When Al on Ga's site next to interstitial N in wurtzite GaN (P63mc) (charge +2, C1 symmetry) is calculated with RPBE at r2SCAN's lattice, the length of the defect's N-N bond from a single-k-point calculation in a supercell of 72 sites is 1.198 Å and the mean Al–N distance over 4 neighbors of the defect Al atom in a 72-site cell with one k-point is 1.869 Å.